Computed values

At the HSE12+SOC level, TaIr5Al4 in P4/mmm shows a cell volume per atom of 14 Å³/atom.
According to PBEsol, MnCoTe in F-43m has a magnetic moment per atom of 1.3 μ_B/atom.
At the HSE06 level, BSi2Sb in I-42d (remark: doubtful) shows a calculated bandgap of 0.2 eV.
At the PBEsol level, HgMg5S3Se3 in P3m1 shows a B0 of 52 GPa.
According to r²SCAN+D3(BJ), Na2MgCl4 in Cmmm has an average high-frequency dielectric constant of 2.428 and an orientationally averaged refractive index in the long-wavelength limit of 1.558. In experiments on Na2MgCl4 (Pbam), the refractive index is 1.6 (at 589 nm, greatest principal value).
At the LDA level, MgTiRhIn in F-43m shows a B0 of 142 GPa.
According to SevenNet-l3i5 (machine-learned potential), Ag8Ga in I4/mmm has a cell volume per atom of 18 Å³/atom.
According to PBEsol, Ga3AlPAs3 in Pmm2 has a calculated Eg^dir of 0.952 eV.
According to vdW-DF2, BaV2PdO8 in P-3 (ε_biax = -1% in the (11-20) plane) has a calculated bandgap of 1.5 eV.
According to LDA, Li2InGaSe4 in I-4 (remark: doubtful: it includes the strain energy of another functional's geometry) has an E_f of -0.9 eV per atom.
According to rVV10, V3MoS5Se3 in P3m1 has a c13 of 12.10 GPa, a c33 of 53.94 GPa, a c44 of 9.07 GPa, a maximum atom-resolved spin moment of 0.816 Bohr magnetons and an isotropic Poisson ratio (VRH) of 0.276.
According to r²SCAN+rVV10, Sn2TiS3Se3 in P3m1 (remark: without LO-TO splitting) has a highest optical phonon frequency at Γ of 346 1/cm.
According to PBEsol, Sr2AlVO6 in Fm-3m has an E_f of -3.0 eV per atom.
According to HSE06, NbRuC in P3m1 has a calculated bandgap of 0.0 eV.
At the r²SCAN+D3(BJ) level, Zr2S2SeTe in P3m1 (ε_biax = +1% in the (0001) plane) shows a lattice strain perpendicular to the (0001) planes of -0.532 %.
At the rVV10 level, TlHSe in P-1 shows a harmonic average of the effective mass of holes over crystal directions of 1.722 m_e, a VRH shear modulus G of 7.16 GPa, a Young's modulus E in the Hill approximation of 17.75 GPa and an isotropic Poisson ratio (VRH) of 0.240.
At the PBEsol level, Nb4Ir4Ga2BiSb in I-4 shows a cell volume per atom of 19 Å³/atom.
According to r2SCAN, Ba2ZrSnO6 in Fm-3m has a lowest zone-center optical phonon frequency (negative if imaginary) of 83.00 1/cm.
According to N12, Mg2Cd4TeSSe4 in C2/m (ε_biax = -1.5% in the (001) plane) (remark: without LO-TO splitting) has a highest optical phonon frequency at Γ of 236 1/cm.
At the PBEsol+D3 level, Sr2Sb2O2S3 in C2/m (ε_biax = +2.4% in the (001) plane) shows an energy relative to the unstrained structure of 8.904 meV atom⁻¹ and a mean biaxial stress (tension positive) of 2.713 GPa.
According to PBEsol+SOC, Hf4InSnN2 in P-6m2 (remark: doubtful: it includes the strain energy of another functional's geometry) has an E_f of -1.2 eV per atom.
According to HISS, HfTiCN in Pmma has a calculated bandgap of 0.0 eV.
At the HSE06 level, Ga2AlNP2 in I-4m2 ([001] axis strained uniaxially by +1.5%) shows a calculated Eg^dir of 1.403 eV.
At the r2SCAN level, AlB7N8 in P3m1 (ε_biax = -0.5% in the (0001) plane) shows a lowest zone-center optical phonon frequency (negative if imaginary) of 134.7 1/cm, an average lattice thermal conductivity at 300 K of 270.2 W m-1 K-1, a lattice contribution to the thermal conductivity normal to the c axis at 300 K of 344.6 W m-1 K-1, a lattice thermal conductivity in the c direction at 300 K of 121.2 W m-1 K-1 and an isotropic average of the lattice thermal conductivity tensor at 300 K in the absence of isotopic disorder of 365.1 W m-1 K-1.